Calculated properties

Within r²SCAN, PtCdBi (F4̄3m) is found to have a net magnetization of 0.0 Bohr magnetons per atom.
CaBi (P6₃/mmc) was studied in GGA-PBE, where its average volume per atom equals 35 A^3/atom.
LaTaO₄ (Pbcm) was studied in r2SCAN+rVV10, where its net magnetization equals 0.0 Bohr magnetons per atom.
SmAsO4 (I41/a) was studied in r²SCAN, where its average volume per atom equals 12 A^3/atom.
ZrSeS (P3̄m1) (temperature: 300) was studied in r2SCAN+rVV10, where its lattice thermal conductivity along the most conductive direction at 300 K (dispersion-corrected r2SCAN) equals 12.6 W m-1 K-1, its κL (avg., isotopically pure, 300 K, r2SCAN-BTE) equals 9.04 W m-1 K-1, its four-phonon contribution to the total scattering rate of heat-carrying phonons at 300 K (BTE, r2SCAN) equals 7 % and its Λ at κ_cum/κL = 0.5 (r2SCAN phonon BTE, 300 K) equals 63.1 nm.
AgGaSiS4 (I-4) was studied in r²SCAN, where its ΔEf equals -0.7 eV per atom.
Hf₃Zr₃RuIn₂ (P6̄2m) was studied in r²SCAN, where its ΔEf equals -0.4 eV per atom.
Within HSE, MgZnO₂ (R3̄m) is found to have a ΔEf of -2.1 eV per atom.
Hf₂NH₂ (P3̄m1) was studied in r2SCAN+rVV10, where its fraction of incident solar radiation absorbed by a flat surface equals 30 %, its −ε1/ε2 at 633 nm equals 0.66, its reflectance at 633 nm equals 67 % and its difference in %R between polarizations (λ = 633 nm) equals 15 points.
TcF₇ (Aea2) was studied in r2SCAN+rVV10, where its average volume per atom equals 13 A^3/atom.
Within an independent-particle absorption spectrum (r2SCAN, shifted to HSE06's gap), B₄P₄N₄Se₃ (C2/m) is found to have a Δn at 589 nm of 0.098, a real refractive index (589 nm) of 2.19 and a calculated absorption onset offset E_onset − Eg of 0.28 eV.
Ba₄GeTe₂ (Cc) was studied in HSE, where its calculated bandgap energy equals 0.9 eV.
Within HSE, BaCu2Se2 (Pnma) is found to have a net magnetization of 0.0 Bohr magnetons per atom.
Within r²SCAN, Cs₄(N₃)₃Br (P4/mbm) (remark: with a line 86% as strong at 125 cm⁻¹) is found to have a wavenumber of the most intense Raman band in the 120–400 cm⁻¹ region of 149 cm⁻¹.
La2O(IO3)(IO4) (Pc) was studied in r²SCAN, where its clamped-ion dielectric permittivity ε(∞) equals 4.64.
ZrB₆ (Pm3̄m) was studied in r²SCAN, where its net magnetization equals 0.0 Bohr magnetons per atom.
BaOsCl6 (R-3m) was studied in r2SCAN+rVV10, where its highest magnetic moment on any atom equals 1.15 μB, its μ_0M_s equals 0.00 T and its FM stabilisation energy against the most favourable competing order equals -17 meV per magnetic atom.
dolomite-type CaSn(BO₃)₂ was studied in r²SCAN, where its ΔEf equals -2.6 eV per atom.
Hg2Ta2O7 (Imma) was studied in HSE, where its calculated bandgap energy equals 2.0 eV. In the lab, Hg2Ta2O7 (Fd-3m) shows a band gap of 1.8 eV (n-type electrode).
Within HSE, RbSnF₃ (R3c) is found to have a calculated bandgap energy of 4.8 eV.
ZrF₄ (P2₁/c) was studied in HSE, where its calculated bandgap energy equals 7.8 eV.
CsAgF6 (R-3) was studied in the Bethe-Salpeter equation (on r2SCAN's bands), where its Eb^BSE (lowest singlet exciton) equals 3.389 eV, its energy separation from S1 to the first bright excitonic state equals 1593 meV, its total oscillator strength of the first bright excitonic transition equals 0.12 per nm³ and its exciton singlet–triplet splitting equals 489.6 meV.
MgPtI₆ (P312) was studied in optB86b-vdW, where its density equals 5.61 g cm⁻³.
ScNiAl4 (Cmcm) was studied in r²SCAN, where its line resistivity at 8 nm linewidth and 300 K (square cross-section, r2SCAN) equals 21.9 uOhm cm.
KLaO₂ (Fd3̄m) was studied in PBEsol, Reuss's bound at 300 K, where its Reuss-averaged bulk modulus at 300 K (PBEsol) equals 75.1 GPa.
Within r²SCAN, Zn(OH)F (Pnma) is found to have a ΔEf of -1.8 eV per atom.
Within HSE, LiRaP (P4/nmm) is found to have a calculated direct band gap of 0.85 eV.
Within r²SCAN, K₂Be₂TeS₄ (C2/m) is found to have a low-frequency dielectric constant of 16.
Within r²SCAN, YOBr (P4/nmm) (remark: without LO-TO splitting) is found to have a maximum zone-center phonon frequency (no LO-TO splitting) of 542 cm⁻¹.
Within HSE, K₃WO₃(PO₄) (P3m1) is found to have a calculated direct band gap of 5.00 eV.
ZrI2 (R3m) was studied in r2SCAN+rVV10, where its effective mass of electrons equals 0.59 mₑ.
SrAlGeH (P3m1) (temperature: 300, bands: hse06, carriers: holes, doping: 19) was studied in phonons at Γ and the response to a field (r2SCAN), where its zero-frequency dielectric constant ε(0) given to AMSET equals 17.6 and its effective phonon energy for polar optical scattering equals 30 meV.